B$_{3}$P$_{2}$As in P3m1, neutral point defect Vac$_{\mathrm{As}}$, 24-atom cell by N12 (remark: doubtful: the cell, or its vacuum, may be too small for this result) → net spin magnetisation per cell 0.999 Bohr magnetons, maximum local spin moment 0.305 Bohr magnetons
Al$_{3}$In$_{4}$As$_{6}$Sb in Cm, neutral point defect Vac$_{\mathrm{As}}$ (site 2 of 6), 42-atom cell by N12-SX (remark: doubtful) → net spin magnetisation per cell 0.500 Bohr magnetons, maximum local spin moment 0.079 Bohr magnetons
Rb2KTlI4 in P2/m, neutral Tl interstitial, 32-atom cell by DFT (r2SCAN) → net spin magnetisation per cell 1 Bohr magnetons, maximum local spin moment 0.199 Bohr magnetons
chalcopyrite silver gallium selenide, point defect Rh$_{\mathrm{Ag}}$, 1 in 8 by DFT (r2SCAN) (remark: doubtful) → net spin magnetisation per cell 0.148 Bohr magnetons, maximum local spin moment 0.104 Bohr magnetons
ZnN$_{6}$ in C2, point defect Si$_{\mathrm{N}}$ (site 6 of 8), 1 in 48 by DFT (r2SCAN) → net spin magnetisation per cell 1 Bohr magnetons, maximum local spin moment 0.260 Bohr magnetons
In$_{3}$CuP$_{2}$S$_{2}$ in P-4m2, point defect Bi$_{\mathrm{S}}$, 1 in 8 by r2SCAN+rVV10 (remark: doubtful) → net spin magnetisation per cell 0.333 Bohr magnetons, maximum local spin moment 0.066 Bohr magnetons
Ag2HgSnS2Se2 in Fmm2, As substituting for S, 25% As by BEEF-vdW (remark: doubtful) → net spin magnetisation per cell 0.000 Bohr magnetons, maximum local spin moment 0.000 Bohr magnetons
nickel orthosilicate (Ni$_{2}$SiO$_{4}$) in Fd-3m, point defect Ti$_{\mathrm{Si}}$, 1 in 4 by r2SCAN+rVV10 → net spin magnetisation per cell 16 Bohr magnetons, maximum local spin moment 1.643 Bohr magnetons
Al$_{4}$GaP$_{2}$As$_{3}$ in R3m, neutral point defect Vac$_{\mathrm{As}}$ (site 3 of 3), 70-atom cell by r2SCAN+D4 (remark: doubtful) → net spin magnetisation per cell 0.500 Bohr magnetons, maximum local spin moment 0.049 Bohr magnetons
IrFr$_{3}$F$_{6}$ in Fm-3m, neutral point defect Vac$_{\mathrm{Fr}}$ (12-fold site), 40-atom cell by DD-r2SCANH → net spin magnetisation per cell 1 Bohr magnetons, maximum local spin moment 0.217 Bohr magnetons
In6NP5 in P3m1, Si substituting for N, 1 in 4 by DFT (PBEsol) (remark: doubtful: the moment doesn't fit the electron count, so bands are partly filled on this k-mesh) → net spin magnetisation per cell 0.640 Bohr magnetons, maximum local spin moment 0.142 Bohr magnetons
Ti$_{2}$FeKO$_{6}$ in C2/c, point defect S$_{\mathrm{O}}$ (site 3 of 3), 1 in 24 by vdW-DF2 (remark: not the ground state) → net spin magnetisation per cell 20.01 Bohr magnetons, maximum local spin moment 3.778 Bohr magnetons
LaTaN2O in Pmc21, Ca substituting for La (8-fold site), 1 in 8 by DFT (PBEsol) (remark: doubtful: the moment doesn't fit the electron count, so bands are partly filled on this k-mesh) → net spin magnetisation per cell 0.778 Bohr magnetons, maximum local spin moment 0.084 Bohr magnetons
CrVO4-type InPO4 in Cmcm, Pb substituting for In, 1 in 8 by DFT (LDA) → net spin magnetisation per cell 0.927 Bohr magnetons, maximum local spin moment 0.241 Bohr magnetons
Ba$_{2}$SrNBi in P4/mmm, neutral point defect Vac$_{\mathrm{Sr}}$, 30-atom cell by PBEsol+D3(BJ) (remark: doubtful) → net spin magnetisation per cell 0.500 Bohr magnetons, maximum local spin moment 0.195 Bohr magnetons
CuAlCl4 in I-4, Zn substituting for Cu, 12.5% Zn by DFT (PBEsol) → net spin magnetisation per cell 1 Bohr magnetons, maximum local spin moment 0.399 Bohr magnetons